{"formula": "Ca2InPt2", "sg": "C2/c", "case": "r²SCAN geometry, b < c < a setting", "xc": "r2SCAN+SOC", "product ρλ of resistivity and mean free path (constant mean free path, from the conductivity's mean over directions) [×10⁻¹⁶ Ω m²]": 36.2}
{"formula": "Cu2O(100) model of the Cu native oxide, with 5.6 bridging OH sites per nm²", "case": "reaction O-H* + TiCl4 → O-TiCl3* + HCl, in-plane cell area 1.43 nm², pressure of the gas 10 Pa", "xc": "transition-state theory on r2SCAN+rVV10", "remark": "this method missed its lab check on sticking probabilities; includes a rearrangement of the surface; other bonds change too; with estimated vibrations", "log10 of the net rate per site in s⁻¹, ignoring competing reactions (150 °C)": 4.3, "log10 of the net rate per site in s⁻¹, ignoring competing reactions (250 °C)": 4.2, "log10 of the net rate per site in s⁻¹, ignoring competing reactions (350 °C)": 4.2, "log10 of the net rate per site in s⁻¹, ignoring competing reactions (450 °C)": 4.1}
{"formula": "the reaction PH* → H* + P* on Ru(0001)", "xc": "harmonic transition-state theory on rev-vdW-DF2", "remark": "this method missed its lab check on barriers", "log10 of the forward rate constant in s⁻¹ (200 °C)": 12.5, "log10 of the forward rate constant in s⁻¹ (300 °C)": 12.7, "log10 of the forward rate constant in s⁻¹ (400 °C)": 12.8, "log10 of the backward rate constant in s⁻¹ (300 °C, per site at unit coverages)": 7.3}
{"formula": "the reaction CHCOH* → CCOH* + H* on Rh(211)", "xc": "harmonic transition-state theory on r2SCAN+rVV10//rev-vdW-DF2", "remark": "the same calculation in rev-vdW-DF2 missed its lab check on barriers; the slab's lower magnetic state isn't used", "log10 of the forward rate constant in s⁻¹ (200 °C)": 10.5, "log10 of the forward rate constant in s⁻¹ (300 °C)": 11.0, "log10 of the forward rate constant in s⁻¹ (400 °C)": 11.4, "log10 of the backward rate constant in s⁻¹ (300 °C, per site at unit coverages)": 7.6, "log10 of the reaction probability per collision from the gas (300 °C)": 0.0}
{"formula": "model SiOCH: methylated a-SiO2, 2.8 Si-CH3 nm⁻², 1.4 OH nm⁻²", "case": "reaction O-H* + Ru(dmbd)(CO)3 → O-Ru(CO)3(dmbd·H)* (Ru(dmbd)(CO)3 = tricarbonyl(2,3-dimethylbutadiene)ruthenium) at a full inhibitor layer of (dimethylamino)trimethylsilane (bound by SiMe3(NMe2) + H* → SiC3H9* + C2H7N; 0.7 per nm²), in-plane cell area 1.45 nm², pressure of the gas 10 Pa", "xc": "transition-state theory on HSE06-D3(BJ)//r2SCAN+rVV10", "remark": "not checked against measurements; an unconfirmed saddle; one patch of a glass that a learned potential made; the product can fall back, so it assumes a further step that takes 1 s; the slab may have a lower form; with estimated vibrations", "log10 of the net rate per site in s⁻¹, ignoring competing reactions (150 °C)": -19.4, "log10 of the net rate per site in s⁻¹, ignoring competing reactions (250 °C)": -18.6, "log10 of the net rate per site in s⁻¹, ignoring competing reactions (350 °C)": -18.0}
{"formula": "a (110) superlattice of perovskite SrTiO3 and BaZrO3", "case": "3 and 1 cation planes in turn, stress-free, space group Pmc21, pseudocubic axes a ≤ b", "xc": "DFT (LDA)", "remark": "the same calculation in PBEsol on the r2SCAN+rVV10 structure missed its lab check; its symmetry isn't settled", "optical permittivity along a": 5.82, "optical permittivity along b": 5.82, "optical permittivity along c": 5.40}
{"formula": "InN", "case": "substitutional As on the In site, +2 charge state, 1 × 10²⁰ defects per cm³, excluding scattering by free carriers, isotropic average", "xc": "PBEsol (partly with r2SCAN force constants) + T-matrix and Boltzmann transport", "remark": "the same calculation in r2SCAN missed its lab check on dopants that give free carriers; the host's gap nearly or wholly closes in this functional", "lattice thermal conductivity at 300 K (with only the defect's mass change) [W/(m K)]": 87.7}
{"formula": "gaseous MoCl5(NHtBu)", "case": "name: (tert-butylamido)pentachloromolybdenum", "xc": "ωB97X-D3(BJ)", "remark": "the neutral has a lower form", "Hirshfeld charge on the Mo atom [e]": 0.72, "least positive Hirshfeld charge on one Cl atom [e]": -0.20, "most positive Hirshfeld charge on one Cl atom [e]": -0.11, "Hirshfeld charge on the tert-butylamido ligand [e]": 0.10}
{"formula": "amorphous HfO2 with 6.7 F per nm²", "case": "reaction aniline → NHPh* + H* (by N-H scission), 1.19 nm² cell", "xc": "rev-vdW-DF2//r2SCAN+rVV10", "remark": "r2SCAN+rVV10 missed its lab check on barriers; one patch of a glass that a learned potential made; the slab has a lower form", "transition-state energy (relative to the separated reactants) [eV]": -0.10}
{"formula": "the aqueous cleavage of the Si-Cl bond of Si(SiH3)3-Cl (a cluster model of silicon after a halogen's etch) by HO2⁻ (keeping its O-O bond)", "case": "3 further explicit waters, etchant at 1 mol/L, associative path", "xc": "ωB97M-V/SMD//B3LYP-D4", "remark": "this method missed its lab check", "Gibbs energy of the reactant complex relative to the separated reactants (25 °C) [kJ/mol]": 38.5, "Gibbs energy of the intermediate relative to the separated reactants (adduct, 25 °C) [kJ/mol]": 5.8, "Gibbs energy of the second transition state relative to the separated reactants (Si-Cl breaks and H transfer, 25 °C) [kJ/mol]": 18.4, "Gibbs energy of the product complex relative to the separated reactants (25 °C) [kJ/mol]": -58.1}
{"formula": "AlN", "case": "substitutional Mn on the Al site, net charge: +2, number of unpaired electrons: 2", "xc": "DFT-PBEsol", "on-site force constant of Mn (softest direction) [eV/Å²]": 25.0, "on-site force constant of Mn (intermediate direction) [eV/Å²]": 29.6, "on-site force constant of Mn (stiffest direction) [eV/Å²]": 29.6}
{"formula": "gas-phase electron-impact dissociative ionization SiFCl2 + e⁻ → F⁺ + SiCl2 + 2e⁻", "xc": "r2SCAN-D4//ωB97X-D3(BJ)", "remark": "not checked against measurements", "thermochemical threshold energy at 0 K [eV]": 22.42}
{"formula": "second transition state in the aqueous oxidation of the Si-H bond of SiH(SiH3)2-H (a cluster model of silicon) by H2O2 with NH3", "case": "3 further explicit waters, etchant at 1 mol/L, its parts already together, multistep oxidation; at this point: H-O forms, Si-H breaks and O-O breaks", "xc": "ωB97M-V/SMD//B3LYP-D4", "Si-H Wiberg bond order (bond to the leaving group)": 0.53, "intrinsic atomic orbital charge on the central Si [e]": 0.50, "intrinsic atomic orbital charge on the leaving H [e]": -0.18}
{"formula": "initially clean Cu(110) after adsorption of 16.7 F atoms per nm²", "case": "reaction 1/2 F2(g) → F(surface), simulation cell with a 0.72 nm² cross-section parallel to the surface", "xc": "RPBE//r2SCAN+rVV10", "remark": "r2SCAN+rVV10 missed its lab check; a rebuilt layer, which a real surface needn't reach", "mean reaction energy (from zero up to this coverage) [eV]": -2.34, "mean reaction energy (from 11.2 per nm² up to this coverage) [eV]": -2.07}
{"formula": "gaseous Al(dmap)Cl2", "case": "10 Pa in 100 Pa of N2, dmap: 1-dimethylamino-2-propoxide", "xc": "unimolecular rate theory on PBE0-D3(BJ)", "remark": "the same calculation in ωB97M-V missed its lab check on main-group rates", "log10 of the total one-step unimolecular decomposition rate in s⁻¹ (100 °C)": -22.2, "log10 of the total one-step unimolecular decomposition rate in s⁻¹ (200 °C)": -14.1, "log10 of the total one-step unimolecular decomposition rate in s⁻¹ (300 °C)": -8.4, "log10 of the total one-step unimolecular decomposition rate in s⁻¹ (400 °C)": -4.5, "temperature at which the total one-step unimolecular decomposition rate reaches 0.01 s⁻¹ [°C]": 480}
{"formula": "cubic rocksalt (B1) AlN with 33.3% ytterbium substitution on the cation sublattice", "case": "zero external stress, random alloy modelled by one Al32Yb16N48 SQS", "xc": "DFT-r2SCAN", "remark": "not checked against measurements", "lattice constant a [Å]": 4.369}